First-principles data

[RPBE + transition-state theory with a kT/h prefactor] dangling bond on a silicon atom with two Si and one O nearest neighbors, in the vicinity of the HfSiO4/Si(001) interface, 0.7 Å into the Si from interface 1, the upper (001) face of Si against HfSiO4, total charge 0, reaction: Si-H → bare Si + H in a nearby bond (remark: one path at one site in one model; the same calculation in HSE06 missed its lab check): log10 of the zero-point-corrected forward rate per second (at 125 °C) = -20.0, log10 of the zero-point-corrected forward rate per second (at 400 °C) = -6.3, log10 of the zero-point-corrected reverse rate per second (at 125 °C) = 3.7, log10 of the zero-point-corrected reverse rate per second (at 400 °C) = 7.7
[r²SCAN+rVV10 + transition-state theory with a kT/h prefactor] threefold-coordinated C atom with one dangling bond and three Si neighbours, near the interface between SiO2 and the polar (0001) and (000-1) faces of 4H-SiC (model no. 4), 0.7 Å into the 4H-SiC from interface 2, the C face, (000-1), of 4H-SiC against SiO2, total charge 0, reaction: C• + H2 → C-H + H (remark: one path at one site in one model; the same calculation in HSE06 missed its lab check): log10 of the zero-point-corrected forward rate per second (at 125 °C) = 9.1, log10 of the zero-point-corrected forward rate per second (at 400 °C) = 10.9, log10 of the zero-point-corrected reverse rate per second (at 125 °C) = 10.7, log10 of the zero-point-corrected reverse rate per second (at 400 °C) = 11.8
[HISS + transition-state theory with a kT/h prefactor] As dangling bond (back-bonded to two Ga and one In) near the Al2O3/In0.5Ga0.5As(110) interface, 1.1 Å into the In0.5Ga0.5As from interface 2, the lower (110) face of In0.5Ga0.5As against Al2O3, total charge 0, reaction: As-H → bare As + H in a nearby bond (remark: one path at one site in one model; the bonds that change differ from those named; not checked against measurements): log10 of the zero-point-corrected forward rate per second (at 125 °C) = 1.1, log10 of the zero-point-corrected forward rate per second (at 400 °C) = 6.2
[RPBE + transition-state theory with a kT/h prefactor] normal Si–Si bond in the vicinity of the Si(001)-SiO2 interface (model no. 3), 1.6 Å into the Si from interface 1, total charge 0, reaction: Si-Si + NH3 → Si-NH2 + H-Si (remark: one path at one site in one model; more than one step, with one saddle converged; not checked against measurements): log10 of the zero-point-corrected forward rate per second (at 125 °C) = -19.7, log10 of the zero-point-corrected forward rate per second (at 400 °C) = -6.1, log10 of the zero-point-corrected reverse rate per second (at 125 °C) = -5.3, log10 of the zero-point-corrected reverse rate per second (at 400 °C) = 2.4